Computed values

monoclinic tantalum niobium nitride (TaNb3N4) (C2/m)
functional: r²SCAN
lattice constant a: 10.32 Å
lattice constant b: 3.096 Å
lattice constant c: 5.477 Å
density: 9.915 g/cm³
mean distance to the nearest neighbour: 2.153 Å
β of the conventional cell: 99.33 °

In3AlN4 (C2/m), +2% uniaxial strain along [001], other dimensions held
functional: HSE06@PBE
computed band gap: 1.40 eV